First-principles data

full matrix elements in PBEsol, on HSE06's bands gives half-Heusler LiInSi (carriers: holes) a hole mobility calculated with full matrix elements of 1200 cm² V⁻¹ s⁻¹.